Simulation summary

SevenNet-l3i5 (machine-learned potential) run on trigonal ScInAl2O6 (#164), (10-10) surface plane, t_film = 11.2 Å finished: surface energy = 1.00 J/m²
PW91 run on hexagonal YSeH (#187), (11-20) surface plane, t_film = 7.6 Å finished: surface energy = 0.97 J/m²
DFT-PBEsol run on tetragonal Ba2TiMnSb4 (#119), (100) surface plane, t_film = 11.1 Å (remark: doubtful: it includes the strain energy of another functional's geometry) finished: surface energy = 0.88 J/m²
DFT-PBE run on trigonal AlGaN2 (#156), (11-20) surface plane, t_film = 6.3 Å (remark: doubtful: it includes the strain energy of another functional's geometry) finished: surface energy = 1.99 J/m²
DFT-PBEsol run on TiAl2 (Cmmm), (100) surface, 7.8 Å film finished: surface energy = 1.93 J/m²
DFT (LDA) run on hexagonal close-packed metallic silver, (10-10) surface plane, t_film = 12.4 Å (remark: doubtful: it includes the strain energy of another functional's geometry) finished: surface energy = 1.18 J/m²; vs experimental value: Ag (Fm-3m): mean surface energy = 1.14 J/m² (crystal-vapor)
PET-OMAD-S (machine-learned potential) run on orthorhombic Ta2AsP (#44), (010) surface plane, t_film = 5.1 Å finished: surface energy = 2.73 J/m²
Stillinger-Weber (force field) run on trigonal Hg3S2Te (#156), (11-20) surface plane, t_film = 6.6 Å finished: surface energy = 0.53 J/m²
DFT-r2SCAN run on orthorhombic LiC (#71), (100) surface plane, t_film = 7.3 Å finished: surface energy = 0.57 J/m²
DFT-r2SCAN run on rhombohedral CdSnAs2 (cadmium tin diarsenide) (#166), (11-20) surface plane, t_film = 6.0 Å finished: surface energy = 0.66 J/m²
PET-OMAD-S (machine-learned potential) run on rhombohedral ZnGeCSe (#160), (11-20) surface plane, t_film = 5.3 Å finished: surface energy = 0.64 J/m²
PET-MAD-S 1.6 (machine-learned potential) run on zinc blende aluminum monophosphide (#216), (110) surface plane, t_film = 11.7 Å finished: surface energy = 0.98 J/m²
DFT-PBEsol run on cubic LiRh2As (#225), (110) surface plane, t_film = 8.3 Å finished: surface energy = 1.24 J/m²
PBE+D3(BJ) run on HgZnSe2 (P3m1), (11-20) surface, 8.5 Å film (remark: doubtful: it includes the strain energy of another functional's geometry) finished: surface energy = 0.31 J/m²
r2SCAN+rVV10 run on rhombohedral MgZn2S3 (#160), (11-20) surface plane, t_film = 3.8 Å (remark: doubtful: it includes the strain energy of another functional's geometry) finished: surface energy = 0.57 J/m²
SevenNet-0 (machine-learned potential) run on monoclinic SiGe2N4 (#11), (010) surface plane, t_film = 7.6 Å finished: surface energy = 2.03 J/m²
PBE+rVV10L run on trigonal SnGe4C (#156), (11-20) surface plane, t_film = 7.8 Å (remark: doubtful: it includes the strain energy of another functional's geometry) finished: surface energy = 0.47 J/m²
DFT (LDA) run on cubic NiSi2 (nickel disilicide) (#225), (111) surface plane, t_film = 15.6 Å (remark: doubtful: it includes the strain energy of another functional's geometry) finished: surface energy = 1.29 J/m²
PET-MAD-S 1.6 (machine-learned potential) run on trigonal Ge3C (#156), (11-20) surface plane, t_film = 9.1 Å finished: surface energy = 0.53 J/m²
PET-OMAD-S (machine-learned potential) run on tetragonal TiV4Si3 (#140), (101) surface plane, t_film = 10.6 Å finished: surface energy = 2.32 J/m²
DFT-r2SCAN run on orthorhombic MgCdHg3S5 (#44), (100) surface plane, t_film = 4.1 Å finished: surface energy = 0.30 J/m²
DFT (LDA) run on monoclinic InGa2AlP4 (#8), (010) surface plane, t_film = 9.8 Å (remark: doubtful: it includes the strain energy of another functional's geometry) finished: surface energy = 0.83 J/m²
DFT-r2SCAN run on trigonal Mg3SSeTe (#156), (11-20) surface plane, t_film = 6.4 Å (remark: doubtful: it includes the strain energy of another functional's geometry) finished: surface energy = 0.47 J/m²
PBE+D4 run on rock salt NaCl, (110) surface plane, t_film = 4.0 Å (remark: doubtful: it includes the strain energy of another functional's geometry) finished: surface energy = 0.38 J/m²; vs experimental value: NaCl (Fm-3m): surface energy = 0.3 J/m² (single crystal)
non-SCC DFTB (tight binding) run on α-cristobalite SiO2 (P41212), (100) surface, 5.0 Å film finished: surface energy = 0.88 J/m²; vs experimental value: SiO2 (phase not stated): mean surface energy = 0.307 J/m² (silica)
DFT (LDA) run on rhombohedral MnCoS2 (#166), (11-20) surface plane, t_film = 5.3 Å (remark: doubtful: it includes the strain energy of another functional's geometry) finished: surface energy = 0.79 J/m²
DFT-r2SCAN run on monoclinic Sn2Si2Ge3C (#8), (010) surface plane, t_film = 5.8 Å (remark: doubtful: it includes the strain energy of another functional's geometry) finished: surface energy = 0.58 J/m²
DFT-PBE run on rhombohedral ZrNbC2 (#166), (11-20) surface plane, t_film = 4.9 Å finished: surface energy = 3.25 J/m²
PET-OMat-S (machine-learned potential) run on CdZnSeTe (R3m), (11-20) surface, 8.6 Å film finished: surface energy = 0.24 J/m²
PET-MAD-S 1.6 (machine-learned potential) run on rhombohedral MgPbSSe (#160), (11-20) surface plane, t_film = 8.1 Å finished: surface energy = 0.41 J/m²
DFT-PBEsol run on yuanjiangite (AuSn), (11-20) surface plane, t_film = 6.5 Å finished: surface energy = 0.83 J/m²
WC run on ScAlN2 (P4/mmm), (110) surface, 6.4 Å film (remark: doubtful: it includes the strain energy of another functional's geometry) finished: surface energy = 1.13 J/m²